DFT results

compound & symmetry & system & theory & remark & result \\
\hline
Ag₄EuMg₂ & I4/mmm & - & r2SCAN & - & average DOS within approximately ±0.2 eV of the Fermi level 0.656 states/eV per atom; spin polarisation of the electronic states near the Fermi level 54.23 %; maximum local spin moment 6.518 μB \\
MgIr2Pb2 & Pmmn & - & r2SCAN & - & average DOS within approximately ±0.2 eV of the Fermi level 0.406 states/eV per atom \\
OsSe₄ & C2/m & - & r2SCAN & - & average DOS within approximately ±0.2 eV of the Fermi level 0.268 states/eV per atom \\
TiAu2 & I4/mmm & - & LDA & - & average DOS within approximately ±0.2 eV of the Fermi level 0.726 states/eV per atom; average vF 1.604 10⁵ m/s; maximum local spin moment 0.000 μB \\
Cu7Cd & Fm-3m & at 10 GPa & OFR2 & - & average DOS within approximately ±0.2 eV of the Fermi level 0.300 states/eV per atom \\
Si2C3 & R3m & - & rev-vdW-DF2 & - & average DOS within approximately ±0.2 eV of the Fermi level 0.138 states/eV per atom \\
delafossite CoO₂Pt & - & +1.12% shear deformation between [1-100] and [0001] & HISS & - & average DOS within approximately ±0.2 eV of the Fermi level 0.053 states/eV per atom; strain-induced change in total energy 0.383 meV atom⁻¹; shear component of the stress tensor 1.081 GPa \\
Al₆CrTi & P4/mmm & - & TASK & - & average DOS within approximately ±0.2 eV of the Fermi level 0.319 states/eV per atom; spin polarisation of the electronic states near the Fermi level -30.35 %; maximum local spin moment 3.153 μB \\
Fe₆PdPt & Fm-3m & - & mBEEF & - & average DOS within approximately ±0.2 eV of the Fermi level 1.006 states/eV per atom; spin polarisation of the electronic states near the Fermi level -70.12 %; maximum local spin moment 2.999 μB \\
CuPdSn₆ & R-3 & with the lattice vectors of PdAuSn₆ & PBEsol & doubtful & average DOS within approximately ±0.2 eV of the Fermi level 0.437 states/eV per atom \\
S₆SnTaTi & P3m1 & with the lattice vectors of TiSnTaSe₆ & r2SCAN+D3(BJ) & - & average DOS within approximately ±0.2 eV of the Fermi level 0.413 states/eV per atom \\
Au₂Pd₆V & C2/m & - & PBEsol & - & average DOS within approximately ±0.2 eV of the Fermi level 0.989 states/eV per atom; spin polarisation of the electronic states near the Fermi level 28.85 %; maximum local spin moment 0.708 μB \\